Task: estimate the r²SCAN result for CaGeN2 [Pna21].
Answer: mean Bader basin volume (Ca) 12.6 Å³, mean Bader basin volume (Ge) 9.2 Å³ and mean Bader basin volume (N) 16.2 Å³

Q: What does r²SCAN give for triclinic Au₅AlSn₄ [P1̄]?
A: The mean Bader basin volume (Au) is 25.1 Å³, the mean Bader basin volume (Al) is 8.3 Å³ and the mean Bader basin volume (Sn) is 20.5 Å³.

Q: What does r²SCAN give for orthorhombic ordered W₀.₅Mo₀.₅Ni₂ [Pmmm]?
A: The mean Bader basin volume (W) is 13.8 Å³, the mean Bader basin volume (Mo) is 13.3 Å³ and the mean Bader basin volume (Ni) is 11.3 Å³.

Task: estimate the r²SCAN result for tetragonal GdNiCuSi₂ [I4̄m2].
Answer: mean Bader basin volume (Gd) 16.4 Å³, mean Bader basin volume (Ni) 14.1 Å³, mean Bader basin volume (Cu) 13.6 Å³ and mean Bader basin volume (Si) 16.4 Å³

Task: estimate the r²SCAN+U result for trigonal TlNiMo₂O₈ [P3̄m1].
Answer: mean Bader basin volume (Tl) 20.6 Å³, mean Bader basin volume (Ni) 8.6 Å³, mean Bader basin volume (Mo) 11.1 Å³ and mean Bader basin volume (O) 16.2 Å³

Q: What does r²SCAN give for triclinic BaCaLaBiO₆ [P1̄]?
A: The mean Bader basin volume (Ba) is 22.9 Å³, the mean Bader basin volume (Ca) is 13.6 Å³, the mean Bader basin volume (La) is 18.2 Å³, the mean Bader basin volume (Bi) is 12.6 Å³ and the mean Bader basin volume (O) is 15.5 Å³.

Q: What does r²SCAN give for tetragonal RbCd₂GaO₄ [I4̄2m]?
A: The mean Bader basin volume (Rb) is 21.2 Å³, the mean Bader basin volume (Cd) is 17.2 Å³, the mean Bader basin volume (Ga) is 8.9 Å³ and the mean Bader basin volume (O) is 14.7 Å³.

Task: estimate the r²SCAN+rVV10 result for tetragonal Sr₂LaInO [P4/mmm].
Answer: mean Bader basin volume (Sr) 20.3 Å³, mean Bader basin volume (La) 27.2 Å³, mean Bader basin volume (In) 51.7 Å³ and mean Bader basin volume (O) 15.3 Å³

Task: estimate the r²SCAN result for ZrRh4Zn3 [R-3m].
Answer: mean Bader basin volume (Zr) 11.7 Å³, mean Bader basin volume (Rh) 17.3 Å³ and mean Bader basin volume (Zn) 11.2 Å³

Task: estimate the r²SCAN result for tetragonal La₂Ag₄Zn₃In [P4̄m2].
Answer: mean Bader basin volume (La) 24.0 Å³, mean Bader basin volume (Ag) 23.3 Å³, mean Bader basin volume (Zn) 17.9 Å³ and mean Bader basin volume (In) 23.0 Å³

Task: estimate the r²SCAN result for orthorhombic Sr₃MgGa [Cmcm].
Answer: mean Bader basin volume (Sr) 27.8 Å³, mean Bader basin volume (Mg) 47.5 Å³ and mean Bader basin volume (Ga) 53.1 Å³

Task: estimate the r²SCAN+rVV10 result for monoclinic Y₅ZrSb₆ [C2/m].
Answer: mean Bader basin volume (Y) 16.7 Å³, mean Bader basin volume (Zr) 16.8 Å³ and mean Bader basin volume (Sb) 40.3 Å³

Task: estimate the r²SCAN+U result for cubic MgMnO₂ [Fd3̄m].
Answer: mean Bader basin volume (Mg) 4.6 Å³, mean Bader basin volume (Mn) 9.4 Å³ and mean Bader basin volume (O) 13.3 Å³

Q: What does r²SCAN give for cubic BaNiZn₃ [Pm3̄m]?
A: The mean Bader basin volume (Ba) is 26.5 Å³, the mean Bader basin volume (Ni) is 16.8 Å³ and the mean Bader basin volume (Zn) is 20.7 Å³.

Q: What does r²SCAN give for monoclinic TiRh₄Pt₄ [Cm]?
A: The mean Bader basin volume (Ti) is 8.7 Å³, the mean Bader basin volume (Rh) is 14.1 Å³ and the mean Bader basin volume (Pt) is 16.4 Å³.

Q: What does r²SCAN give for Pd6ZnAl3 [P21/m]?
A: The mean Bader basin volume (Pd) is 18.6 Å³, the mean Bader basin volume (Zn) is 11.2 Å³ and the mean Bader basin volume (Al) is 6.6 Å³.

Q: What does r²SCAN give for tetragonal Ca₃InSn₂ [P4/mmm]?
A: The mean Bader basin volume (Ca) is 15.3 Å³, the mean Bader basin volume (In) is 39.2 Å³ and the mean Bader basin volume (Sn) is 42.6 Å³.

Task: estimate the r²SCAN result for orthorhombic Cu₁₄AgGa [Amm2].
Answer: mean Bader basin volume (Cu) 11.8 Å³, mean Bader basin volume (Ag) 15.1 Å³ and mean Bader basin volume (Ga) 12.6 Å³

Q: What does r²SCAN give for Ti5Ru4Pd [P4/mmm]?
A: The mean Bader basin volume (Ti) is 9.3 Å³, the mean Bader basin volume (Ru) is 19.9 Å³ and the mean Bader basin volume (Pd) is 20.1 Å³.

Q: What does r²SCAN+rVV10 give for triclinic C₁₀H₈FNO₄ [P1̄]?
A: The mean Bader basin volume (C) is 9.1 Å³, the mean Bader basin volume (H) is 5.8 Å³, the mean Bader basin volume (O) is 14.9 Å³, the mean Bader basin volume (N) is 6.9 Å³ and the mean Bader basin volume (F) is 15.4 Å³.

Q: What does r²SCAN+rVV10 give for CsKCeS3 [C2/c]?
A: The mean Bader basin volume (Cs) is 41.6 Å³, the mean Bader basin volume (K) is 22.3 Å³, the mean Bader basin volume (Ce) is 20.9 Å³ and the mean Bader basin volume (S) is 39.5 Å³.

Task: estimate the r²SCAN result for cubic Laves phase NpIr₂.
Answer: mean Bader basin volume (Np) 18.4 Å³ and mean Bader basin volume (Ir) 17.9 Å³

Q: What does r²SCAN+rVV10 give for koettigite (Zn₃(AsO₄)₂·8H₂O)?
A: The mean Bader basin volume (Zn) is 8.7 Å³, the mean Bader basin volume (H) is 1.6 Å³, the mean Bader basin volume (As) is 7.5 Å³ and the mean Bader basin volume (O) is 14.7 Å³.

Task: estimate the r²SCAN result for orthorhombic Cu₃Zn₅ [Cmmm].
Answer: mean Bader basin volume (Cu) 12.9 Å³ and mean Bader basin volume (Zn) 12.7 Å³